Calculated properties

r2SCAN shifted to the HSE06 gap run on CaMgGeO4 [Pnma] finished: real part of the refractive index for E ∥ a at 589 nm = 1.71, real part of the refractive index for E ∥ b at 589 nm = 1.71, refractive index at 589 nm for light polarized along c = 1.75
r2SCAN meta-GGA run on La2YMg3 [P4/mmm] finished: CIELAB lightness L* = 81, redness (a*) = 6, CIELAB yellow-blue coordinate b* = 0.00, C* value in CIELAB color space = 6
r2SCAN meta-GGA run on BaSr7 [Fm-3m] finished: Ba 5p orbital occupancy per atom = 6.0, mean energy of the filled barium 5p states measured from the Fermi level = -14.60 eV
r2SCAN meta-GGA run on Eu4Ge3Si [Pmm2], Mössbauer hyperfine parameters of 151Eu finished: mean IS (vs. EuF3) = -8.1 mm/s
r2SCAN+rVV10 run on KTl2TaSe4 [I-42m] finished: average Bader volume per K atom = 21.5 Å³, average Bader volume per Tl atom = 31.3 Å³, average Bader volume per Ta atom = 16.0 Å³, average Bader volume per Se atom = 36.4 Å³
HSE06 hybrid DFT run on CeAs2O6F2 [P-3m1] finished: theoretical direct gap Eg^dir = 3.60 eV, theoretical band gap with SOC = 3.47 eV
r2SCAN+rVV10 run on Tl5Nb2Cl12 [C2/m] finished: Nb-projected spin moment magnitude from a calculation with spin-orbit coupling = 0.26 μB
r2SCAN shifted to the HSE06 gap run on AuIr(SO4)2 [C2/m] finished: refractive index for 589 nm light polarised at an angle of 39° to the a-axis = 1.84, real part of the refractive index for E ∥ b at 589 nm = 1.85, n (λ = 589 nm, E at 48° to c) = 1.89
r2SCAN meta-GGA run on GdBe13 [Fm-3c] finished: second-order elastic constant C11 = 303 GPa, second-order elastic constant C12 = 17.1 GPa, second-order elastic constant C44 = 124 GPa
r2SCAN meta-GGA run on NiPd2Au [R-3m] finished: Ni 3d orbital occupancy per atom = 8.6, mean energy of the filled nickel 3d states measured from the Fermi level = -2.41 eV, Pd 4d orbital occupancy per atom = 9.4, mean energy of the filled palladium 4d states measured from the Fermi level = -2.73 eV, Au 5d orbital occupancy per atom = 9.7, mean energy of the filled gold 5d states measured from the Fermi level = -4.41 eV
r2SCAN+rVV10 run on Rb4PbU3S12 [Im-3m] finished: splitting of the top two valence bands = 0.00 eV
r2SCAN+rVV10 run on SrCa2LaSe4 [P2/m] finished: second-order elastic constant C46 = 16.2 GPa